Computed values

With PET-MAD-S 1.6 (machine-learned potential), we obtain for Cd₄SSe₂Te (P2/m) a formation energy of -0.58 eV per atom. With PBEsol, we obtain for MgLu₂SiO₆ (R3̄) a bulk modulus of 155 GPa. Calculations on ZrTiSe₄ (zirconium titanium selenide) (P2/m) (-3% uniaxial strain along [010], other dimensions held) with rVV10 yield a computed band gap of 0.00 eV. With r²SCAN+D3(BJ), we obtain for Ta2MoCB2 (Pm) a formation energy of -0.34 eV per atom.